DFT results

Formula & Space group & Case & Theory & Work function Φ [eV] \\
\hline
tetragonal WIr₂In(110) slab & P4/mmm, no. 123 & 8.1 Å film & HSE06 & 4.6 \\
layered perovskite Sr₂RuO₄(001) slab & - & 6.3 Å film & v2-sregTM & 2.6 \\